Computed values

Compound  System  Theory  Remark  Result
N replacing O near the interface of an amorphous Al2O3 layer on amorphous InGaZn4O7  0.3 Å into the amorphous Al2O3 from interface 1, at a site bonded to 1 Al + 1 Ga + 2 Zn  TASK  one site in one model; a metastable level in HSE06; the glass itself may hold the carrier; includes a wider rearrangement of the stack; not converged with the cell's size; the same calculation in HSE06 missed its lab check  (+4/+3) charge transition level above the VBM of amorphous InGaZn4O7 0.28 eV; (+1/0) charge transition level above the VBM of amorphous InGaZn4O7 0.23 eV
Zn replacing Hf near the interface of an amorphous HfO2 layer on amorphous InGaZn4O7  2.5 Å into the amorphous HfO2 from interface 1, at a site bonded to 7 O  HISS  one site in one model; a metastable level in HSE06; involves a charge at which the stack's own anions bond to each other; not converged with the cell's size; the same calculation in HSE06 missed its lab check  (+2/+1) charge transition level above the VBM of amorphous InGaZn4O7 2.74 eV